Computed values

Q: What does r²SCAN give for IrPTe [#61] (at 300 K)?
A: The lattice thermal conductivity along the a axis within a single 100 nm grain is 12 W/m-K, the intragrain lattice thermal conductivity along b for a grain size of 100 nm is 12 W/m-K and the lattice thermal conductivity along the c axis within a single 100 nm grain is 8.0 W/m-K.

Q: What does r²SCAN+rVV10 give for CmHCl2 [#160] (at 600 K)?
A: The lattice thermal conductivity along the a axis within a single 100 nm grain is 4.2 W/m-K, the intragrain lattice thermal conductivity along b for a grain size of 100 nm is 4.2 W/m-K and the lattice thermal conductivity along the c axis within a single 100 nm grain is 0.40 W/m-K.